Crystal, System, Functional, Remark, "Shortest interfacial Ru-N bond, adsorbate Ru to substrate N [angstrom]", "Shortest interfacial O-Ti bond, adsorbate O to substrate Ti [angstrom]", Maximum change in Ru–O bond length upon adsorption [angstrom]
RuO4 adsorbate on a clean TiN(100) substrate, "coverage 0.86 per nm², intact", r²SCAN+rVV10, "partly dissociated, with a bond stretched by over 18%", 1.98, 1.73, 0.368